DFT results

We ran PBEsol on HSE06 geometries on a silver interstitial defect in β-silicon nitride (charge 0, spin 1/2, about C3h symmetry, nucleus: N with 3 Si at 1.73 to 1.74 Å, 5.23 Å from the atom with the most spin, mean of 3 alike) and found that its a_iso(¹⁴N) is 1.61 MHz, its axial part b of the ¹⁴N hyperfine interaction (A∥ = a_iso + 2b) is 0.08 MHz, its ¹⁴N quadrupole coupling constant e²qQ/h is -2.21 MHz and its net spin within the atom's Voronoi cell is 0.002 electrons. When a defect pair of a magnesium-on-boron substitution and a magnesium-on-boron substitution in cubic boron nitride (BN) [F-43m] (charge 0, spin 1, about C2v symmetry, nucleus: N with 2 B at 1.46 to 1.47 Å and 2 Mg at 1.86 Å, with the most spin) is calculated with r²SCAN on HSE06 geometries (remark: probably depends on the cell's size; in a test radical the isotropic part was over 25% off the all-electron value), the a_iso(¹⁴N) is 13.2 MHz and the axial part b of the ¹⁴N hyperfine interaction (A∥ = a_iso + 2b) is 12.0 MHz. We ran HSE on a defect pair of a hydrogen interstitial defect and an arsenic-on-nitrogen substitution in wurtzite gallium nitride [P6_3mc] (charge 0, spin 1/2, about Cs symmetry, nucleus: N with 4 Ga at 1.93 to 1.95 Å, 4.75 Å from the atom with the most spin, mean of 2 alike) (remark: this charge is never the stable one) and found that its a_iso(¹⁴N) is 5.19 MHz, its axial part b of the ¹⁴N hyperfine interaction (A∥ = a_iso + 2b) is 0.39 MHz, its ¹⁴N quadrupole coupling constant e²qQ/h is -0.38 MHz, its quadrupole asymmetry parameter is 0.66, its net spin within the atom's Voronoi cell is 0.009 electrons and its s contribution to the site's PAW-sphere spin magnetisation is 0.002 electrons. When Y on Al's site next to a vacancy of N in wurtzite AlN [P63mc] (charge -2, spin 1/2, about Cs symmetry, nucleus: N with 4 Al at 1.86 to 1.94 Å, 4.19 Å from the atom with the most spin, mean of 2 alike) is calculated with DD-PBE0 on HSE06 geometries, the a_iso(¹⁴N) is 4.97 MHz, the axial part b of the ¹⁴N hyperfine interaction (A∥ = a_iso + 2b) is 0.70 MHz, the ¹⁴N quadrupole coupling constant e²qQ/h is -0.30 MHz and the net spin within the atom's Voronoi cell is 0.014 electrons.